orthorhombic K2PtP2 (potassium platinum phosphide) [Cmcm, #63] by r2SCAN+rVV10 -> density 4.33 g/cm³, cohesive energy 3.64 eV/atom
trigonal B4 C1 Hg3 N1 Ti5 [P3m1, #156], spin-unpolarized by r2SCAN -> density 8.63 g/cm³, cohesive energy 5.34 eV/atom, states at Fermi level 0.382 per eV per atom
rhombohedral Ti6N7 (titanium nitride) [R-3, #148] by r2SCAN -> density 4.94 g/cm³, energy above competing phases 4 meV/atom, cohesive energy 6.57 eV/atom, states at Fermi level 0.33 per eV per atom
monoclinic ordered KSb0.5As0.5 [P2_1/c, #14] by r2SCAN+rVV10 -> density 3.39 g/cm³, energy above competing phases -2 meV/atom, cohesive energy 2.51 eV/atom
Na3NbO4 [C2/m] by r2SCAN -> density 3.87 g/cm³, energy above competing phases -106 meV/atom, cohesive energy 5.07 eV/atom; vs expt.: density = 3.84 g/cm³ (form A, monoclinic, X-ray density, Z = 8, X-ray powder diffraction)
tetragonal MnAlGe (manganese aluminum germanide) [P4mm, #99] by r2SCAN -> density 5.63 g/cm³, energy above competing phases 96 meV/atom, cohesive energy 3.69 eV/atom, states at Fermi level 0.28 per eV per atom; vs expt.: MnAlGe (tetragonal, P4/nmm): density = 5.65 g/cm³
hexagonal HfPtGe (hafnium platinum germanide) [P6_3mc, #186] by r2SCAN -> density 13.23 g/cm³, cohesive energy 6.29 eV/atom
trigonal Ac2 Mg1 N4 Si1 [P3_121, #152] by r2SCAN+rVV10 -> density 7.44 g/cm³, energy above competing phases -38 meV/atom, cohesive energy 5.65 eV/atom
Al4As3P [I-42m] by r2SCAN -> density 3.40 g/cm³, energy above competing phases 3 meV/atom, cohesive energy 3.95 eV/atom
monoclinic Al2 Mg1 N4 Pb3 Sn1 Zr8 [Pm, #6] by r2SCAN -> density 7.34 g/cm³, cohesive energy 5.47 eV/atom, states at Fermi level 0.318 per eV per atom
triclinic AcNiF6 (actinium nickel fluoride) [P-1, #2] by r2SCAN+U -> density 6.72 g/cm³, energy above competing phases -7 meV/atom
CaThTe2 [P4/mmm] by r2SCAN+rVV10 -> density 6.99 g/cm³, energy above competing phases 128 meV/atom, cohesive energy 4.87 eV/atom, states at Fermi level 0.61 per eV per atom